Al2 As1 P1 in R3m, no. 160 by GGA-PBEsol => hole effective mass (harmonic mean over directions) 0.277 m_e, isotropic shear modulus μ (Hill approximation) 42.49 GPa, Hill Young's modulus E_H 108.1 GPa, C11 144.2 GPa, C12 51.21 GPa
Cd2AsCl in R-3m by PET-OMat-S (machine-learned potential) => lowest zone-center optical phonon frequency (negative if imaginary) -51.22 cm-1